gas-phase dissociative ionization e⁻ + AlCl(NMe2)2 → AlCl(NMe2)⁺ + NMe2 + 2 e⁻ by B2GP-PLYP-D3(BJ)//ωB97X-D3(BJ) (remark: not checked against measurements) -> thermochemical threshold energy at 0 K 10.95 eV